DFT results

## CrHfAs2 in No. 164
r2SCAN meta-GGA results
states at the Fermi level per eV per atom of its element (Hf 5d): 0.57
states at the Fermi level per eV per atom of its element (Cr 3d): 0.46
states at the Fermi level per eV per atom of its element (As 4s): 0.015
states at the Fermi level per eV per atom of its element (As 4p): 0.13

## Mg4Pd2AgAu in R-3m
r2SCAN meta-GGA results
states at the Fermi level per eV per atom of its element (Pd 4d): 0.16
states at the Fermi level per eV per atom of its element (Ag 4d): 0.034
states at the Fermi level per eV per atom of its element (Au 5d): 0.057

## GaZnSc4 in No. 12
r2SCAN meta-GGA results
states at the Fermi level per eV per atom of its element (Sc 3d): 0.61
states at the Fermi level per eV per atom of its element (Zn 3d): 0.012
states at the Fermi level per eV per atom of its element (Ga 4s): 0.008
states at the Fermi level per eV per atom of its element (Ga 4p): 0.19

## Pd8HfSb2 in No. 71
r2SCAN meta-GGA results
states at the Fermi level per eV per atom of its element (Hf 5d): 0.33
states at the Fermi level per eV per atom of its element (Pd 4d): 0.21
states at the Fermi level per eV per atom of its element (Sb 5s): 0.049
states at the Fermi level per eV per atom of its element (Sb 5p): 0.48